DFT results

DFT (r2SCAN) gives V6CoIr5 in C2/m a volume magnetization μ0M of 0.15 T and a Fermi-level spin polarization of 15 %. r²SCAN+rVV10 predicts that Y2Se3 in Fddd has an average Bader volume of Y of 15.1 Å3 and an average Bader volume of Se of 37.4 Å3. hybrid DFT (HSE06) predicts that Ca4AgO5 in I4/m has a calculated VBM–CBM gap of 0.00 eV. DFT (r2SCAN) predicts that Zr2Ni6Zn in P-3m1 has a density of states at the Fermi level of 0.57 per eV per atom. DFT (r2SCAN) predicts that Sc2FeIrGa4 in Amm2 has a mean atomic volume of 16.4 A^3/atom. DFT (r2SCAN) predicts that Nb5Ga4 in P63/mcm has an interband ε2 at 0.5 eV of 60, an interband ε2 at 0.75 eV of 47, an interband ε2 at 1 eV of 40, an interband ε2 at 1.25 eV of 36, an interband ε2 at 1.5 eV of 33 and an interband ε2 at 2 eV of 21. DFT (r2SCAN) gives V2Pd8In in C2/m a number of electrons in occupied 5p states per In atom of 2.1 and a centre of gravity of the occupied In 5p states with respect to the Fermi energy of -3.62 eV. DFT (r2SCAN) predicts that Nb2Co3Ni3 in Pmmm has a modulus of rigidity of 115 GPa, a Young's modulus (Y) of 296 GPa, a negative ratio of transverse to axial strain of 0.28, a mass density of 9.41 g/cc, a bulk modulus under hydrostatic loading of 227 GPa and a universal anisotropy index (5G_V/GR + KV/KR − 6) of 0.37. r²SCAN shifted to the HSE06 gap gives olivine-type Ca2SiS4 a direct absorption edge (α = 1 μm⁻¹) of 4.67 eV, a calculated absorption threshold measured from the band-gap energy of 0.42 eV, a direct absorption edge (α = 10 μm⁻¹) of 5.09 eV, a direct absorption coefficient at 589 nm of 0.00 per μm and a photovoltaic efficiency limit of a 0.5 μm film from direct optical transitions of 0.0 %. r²SCAN+U gives Pb2CoPoO6 in P-1 a calculated Eg (direct) of 0.78 eV and a bandgap calculated with spin–orbit coupling (SOC) of 0.67 eV. r²SCAN+U+rVV10 predicts that Rb3Cd2CrCl9 in C2/m has a me* along b of 0.64 m_e, an electron effective mass me* at 2° from the (001) normal of 0.77 m_e and an electron effective mass at 2° from the a axis of 1.5 m_e. r²SCAN+rVV10 predicts that 1T-ZrSe2 has a principal component of the electric field gradient at the zirconium site of -2.21 ×10²¹ V/m², a Zr quadrupolar asymmetry parameter ηQ of 0.00, a magnitude of the Zr quadrupole coupling constant of 9.40 MHz, a highest Zr NQR frequency of 2.82 MHz, a principal component of the electric field gradient at the selenium site of 0.091 ×10²¹ V/m² and a Se quadrupolar asymmetry parameter ηQ of 0.00.